## chalcopyrite silver gallium diselenide, uniaxial strain ∥ [110]: +2.4%
TASK results
calculated direct gap Eg,dir: 1.515 eV
experiment: unstrained AgGaSe2 (I-42d): band gap = 1.8 eV

## monoclinic SrNa₂SiSSe₃ [#8]
DFT-r2SCAN results
electron effective mass: 0.49 m_e

## Ba10CaLa [I4/mmm]
DFT-r2SCAN results
E_form: 0.05 eV atom⁻¹

## tetragonal Cs₅CuO₂Te [#123]
DFT-HSE06 results
calculated direct gap Eg,dir: 1.934 eV

## tetragonal PtIrSi [#129], in the PtNiSi lattice
DFT-PBEsol results
density of states within about 0.2 eV of the Fermi energy: 0.420 states/eV per atom
unscreened plasma energy averaged over polarisation directions: 5.540 eV
intraband plasma frequency ωp (E ∥ ab): 5.914 eV
ωp ∥ c: 4.703 eV
directionally averaged resistivity–mean free path product: 9.960 10⁻¹⁶ Ω m²
ρλ perpendicular to the c-axis: 8.962 10⁻¹⁶ Ω m²

## Pb2TaO4 [I4/mmm], at 2 GPa
DFT-PBEsol results
calculated energy band gap: 0.00 eV

## monoclinic ordered Sc₁.₅Al₁.₅NO₃ [#12]
GW (G₀W₀@HSE06) results
calculated energy band gap: 5.05 eV

## Mg2LaHgP3 [P63/mmc], -1.2% uniaxial strain along [11-20]
DFT-r2SCAN results
lowest zone-center optical phonon frequency (negative if imaginary): 22.10 cm^-1

## tetragonal In₂SeBr₄ [#139]
MACE-MPA-0 (machine-learned potential) results
mean atomic volume: 37.0 A^3/atom

## monoclinic RbSnH₂ [#5], in the RbGeH₂ lattice
DFT-PBEsol results
lowest zone-center optical phonon frequency (negative if imaginary): 46.60 cm^-1
one-third of the trace of the high-frequency dielectric tensor: 4.487
orientationally averaged refractive index in the long-wavelength limit: 2.118

## hcp cadmium metal
PBEsol+D3 results
remark: doubtful: the k-mesh, or the interpolation on it, may be too coarse
density of states within about 0.2 eV of the Fermi energy: 0.202 states/eV per atom
mean carrier speed at the Fermi energy: 15.07 10⁵ m/s

## LaWN3 [Cmcm]
DFT-PBEsol results
mean atomic volume: 14.9 A^3/atom

## scheelite-type LuVO4 [I41/a], +2.4% biaxial strain in the (110) plane
DFT-r2SCAN results
strain energy per atom: 9.916 meV per atom
average of the two in-plane principal stresses (tension taken as positive): 5.777 GPa

## CdSn [Pm-3m], on the lattice of InSn
DFT-PBEsol results
calculated energy band gap: 0.00 eV

## Cd3Hg3S2Se4 [P1]
MACE-MPA-0 (machine-learned potential) results
G_VRH: 13.09 GPa
E_VRH: 35.52 GPa
largest normal-mode wavenumber at the simulation cell's Brillouin-zone center: 243.4 cm^-1
E_mix (ref. Cd₃SSe₂ and Hg₃SSe₂, both Cc): -0.818 meV per atom
Poisson's ratio νH in the Hill approximation: 0.357
longitudinal wave velocity of the polycrystalline aggregate: 3.075 km s⁻¹

## tetragonal CaAg₂Ge₂ [#139], in the CaNi₂Ge₂ lattice
DFT-PBEsol results
bulk resistivity × MFP, c direction: 10.86 10⁻¹⁶ Ω m²

## Cu3Au-type Pd₃Sn, biaxially strained by -1.5% in the (111) plane
PET-OMAD-S (machine-learned potential) results
strain energy per atom: 6.657 meV per atom
average of the two in-plane principal stresses (tension taken as positive): -4.676 GPa

## tetragonal Pd₄Ni [#139]
MACE-MPA-0 (machine-learned potential) results
mean atomic volume: 14.6 A^3/atom

## monoclinic CaZnSi [#12]
DFT-PBEsol results
lowest zone-center optical phonon frequency (negative if imaginary): 93.04 cm^-1
electron-phonon coupling parameter: 0.331
electron mean free path λ (300 K): 8.942 nm

## rhombohedral Ag₃AuTeSe [#146]
PET-MAD-S 1.6 (machine-learned potential) results
C11: 46.61 GPa
C12: 36.27 GPa
C13: 27.02 GPa
C33: 118.3 GPa
C44: 1.77 GPa

## tetragonal TiSiC₂ [#115], uniaxial strain ∥ [100]: +0.8%
SCAN results
strain energy per atom: 0.606 meV per atom
uniaxial normal stress (compression negative): 2.453 GPa

## rhombohedral NaSbSe₂ [#160]
DFT-r2SCAN results
mean atomic volume: 26.2 A^3/atom

## tetragonal ordered LiCl₀.₅Br₀.₅ [#115], external pressure of 1 GPa
BLYP+D3 results
mean atomic volume: 21.1 A^3/atom

## cubic Y₆Al₂N [#225]
DFT-PBEsol results
Poisson's ratio νH in the Hill approximation: 0.220
longitudinal wave velocity of the polycrystalline aggregate: 5.223 km s⁻¹
polycrystalline transverse sound velocity: 3.129 km s⁻¹
θD^el: 358.6 K

## B1 sodium bromide, uniaxial strain ∥ [110]: +2%
DFT-r2SCAN results
calculated direct gap Eg,dir: 4.932 eV
experiment: unstrained NaBr (NaCl structure, Fm-3m): band gap = 7.5 eV

## trigonal CaScLi₂Ga₂ [#164], biaxially strained by +3% in the (0001) plane
PET-OMat-S (machine-learned potential) results
strain energy per atom: 11.46 meV per atom
average of the two in-plane principal stresses (tension taken as positive): 2.764 GPa

## orthorhombic PtPbSeTe [#31]
DFT (LDA) results
E_form: -0.27 eV atom⁻¹

## 15R-silicon carbide, uniaxial strain ∥ [112̄0]: -1.6%
non-SCC DFTB (tight binding) results
strain energy per atom: 3.922 meV per atom
uniaxial normal stress (compression negative): -7.584 GPa

## monoclinic Pb₃S₂BrCl [#8]
DD-r²SCANH results
calculated energy band gap: 2.51 eV

## trigonal SnPtS₂Se₂ [#164], biaxially strained by +1% in the (0001) plane
r²SCAN+D3(BJ) results
a: 3.723 Å
cell length c: 11.29 Å
crystal density: 6.566 g/cm^3
mean nearest-neighbour distance: 2.550 Å
min. Pt–1NN distance: 2.512 Å
longest Pt bond length in the first coordination shell: 2.512 Å

## CuNb2Sb3 [P-4m2], +1.5% uniaxial strain along [001]
DFT-PBEsol results
lowest zone-center optical phonon frequency (negative if imaginary): 90.27 cm^-1

## BaSnO3 [R-3]
DFT-PBEsol results
low-frequency dielectric constant: 13.4
experiment: BaSnO3 (cubic perovskite, Pm-3m): static permittivity = 18